Calculated properties

compound	space group	system	method	remark	result
Sc4Ir7Ge6	Im-3m	Ti dopant on a Sc site, substituted fraction x = 1/8	HSE06	-	density of states within about 0.4 eV of the Fermi level 0.331 states/eV per atom
Mn6N	C2/m	neutral interstitial H, 28-site supercell	PBEsol	-	density of states within about 0.4 eV of the Fermi level 1.105 states/eV per atom
Mg3La4Co2	P2/m	neutral Mg vacancy defect (10-fold site), 36-site supercell	r2SCAN+SOC	-	density of states within about 0.4 eV of the Fermi level 0.884 states/eV per atom
Hf3Ni2Si4	C2/m	As dopant on a Si site (3-fold site), substituted fraction x = 1/12	LDA	-	density of states within about 0.4 eV of the Fermi level 0.391 states/eV per atom
TaWSe3Te	Imm2	neutral interstitial Cu, 24-site supercell	HSE06	-	density of states within about 0.4 eV of the Fermi level 0.187 states/eV per atom
LaRhGa3	I4mm	neutral Ga-on-Rh antisite, 25-site supercell	HISS	-	density of states within about 0.4 eV of the Fermi level 0.377 states/eV per atom
Ag7Cu	Fm-3m	neutral N interstitial, 32-atom cell	HSE06	-	density of states within about 0.4 eV of the Fermi level 0.264 states/eV per atom
VCu2	Immm	-	r2SCAN	-	density of states within about 0.4 eV of the Fermi level 0.769 states/eV per atom
Mo3Ir	Pm-3n	Ti dopant on a Mo site, substituted fraction x = 1/24	PBEsol	-	density of states within about 0.4 eV of the Fermi level 1.056 states/eV per atom
NbSe2	P63/mmc	S dopant on a Se site (site 2 of 2), substituted fraction x = 1/32	r2SCAN+D3(BJ)	doubtful: the cells may differ in a second way, such as a distortion that only some of them made, so their differences needn't come from the stated change	density of states within about 0.4 eV of the Fermi level 0.570 states/eV per atom
Ti6In2N	P-3m1	neutral interstitial O, 27-site supercell	SOGGA	-	density of states within about 0.4 eV of the Fermi level 1.066 states/eV per atom
BaRhF6	R-3m	O dopant on a F site, O doping level: 5.56%	PBEsol	-	density of states within about 0.4 eV of the Fermi level 0.510 states/eV per atom; spin polarisation near the Fermi level -45.91 %; net spin moment of the cell 4 μB; largest spin moment on one atom 0.766 μB